Formula, Space group, Case, Functional, Result
Ru2Cu, "P-3m1, trigonal", in the unit cell of Ru2Ir, PBEsol, density of electronic states g(E) within roughly 0.2 eV on either side of the Fermi level 1.170 states/eV per atom; ⟨vF⟩ 3.855 10⁵ m/s
rock salt ScN, -, uniaxial [001] strain of -1%, r²SCAN, energy difference ΔE with respect to the unstrained lattice 1.366 meV atom⁻¹; uniaxial stress σ (positive in tension) -3.916 GPa
GaAl2P3, "P3m1, trigonal", -, HSE06, calculated band gap 2.25 eV
Au2CuIn, "P-6m2, hexagonal", -, r²SCAN, formation enthalpy 0.03 eV per atom